Calculated properties

- trigonal ZrSnTe4 (space group P3m1): LDA energy of formation -0.47 eV per atom
- hexagonal Cd3SeTe2 (space group P6_3mc): HSE06 (remark: doubtful: it includes the strain energy of another functional's geometry) energy of formation -0.62 eV per atom
- tetragonal La3ZnN (space group P4/mmm): LDA energy of formation -0.78 eV per atom
- Sr2CuO2F2 (space group I4/mmm): MS-B86bl (remark: doubtful: it includes the strain energy of another functional's geometry) energy of formation -2.52 eV per atom
- monoclinic Sn4GeSe6 (space group C2/m): MACE-MPA-0 (machine-learned potential) energy of formation -0.37 eV per atom
- monoclinic Na2PdO3 (space group C2/m): r2SCAN energy of formation -1.25 eV per atom
- tetragonal HfPt2In (space group P4/mmm): SOGGA energy of formation -0.80 eV per atom
- γ-lead tetragermanate: MACE-MPA-0 (machine-learned potential) energy of formation -1.75 eV per atom
- rhombohedral Mg2In3 (space group R-3m): LDA energy of formation -0.09 eV per atom
- monoclinic ordered GeS1.5Se0.5 (space group Pm): PET-MAD-S 1.6 (machine-learned potential) (remark: doubtful: it includes the strain energy of another functional's geometry) energy of formation -0.25 eV per atom
- Sr2Pt2In (space group Immm): PET-OMat-S (machine-learned potential) energy of formation -0.79 eV per atom
- tetragonal hafnium diphosphide (space group P4/nmm): PBEsol energy of formation -1.01 eV per atom
- tetragonal Ti8Mo2NiPt (space group I4/mmm): HSE06 energy of formation -0.23 eV per atom
- SrSnS2 (space group Cm): HSE06 energy of formation -1.37 eV per atom
- rhombohedral In3Ga2As2Bi3 (space group R3m): r2SCAN energy of formation -0.15 eV per atom
- Mg3Zn5O8 (space group P3m1): SOGGA energy of formation -1.87 eV per atom
- MoSi5C6 (space group P3m1): PET-MAD-S 1.6 (machine-learned potential) energy of formation -0.16 eV per atom
- Sr5CaAg4In2 (space group C2/m): PET-OMat-S (machine-learned potential) energy of formation -0.34 eV per atom
- Zr2AuAg (space group Pmm2): HSE06 (remark: doubtful: it includes the strain energy of another functional's geometry) energy of formation -0.22 eV per atom
- orthorhombic Ga4AlAs2Sb3 (space group Imm2): r²SCAN+SOC (remark: doubtful: it includes the strain energy of another functional's geometry) energy of formation -0.32 eV per atom
- cubic RuNiMgGa (space group F-43m): rVV10 energy of formation -0.24 eV per atom
- orthorhombic TiVWSi6 (space group Fmm2): r2SCAN energy of formation -0.36 eV per atom
- trigonal Co2Zn2Ge (space group P-3m1): HSE06 energy of formation 0.21 eV per atom
- cubic Hg3SbS4 (space group P-43m): LAK (remark: doubtful: it includes the strain energy of another functional's geometry) energy of formation 0.08 eV per atom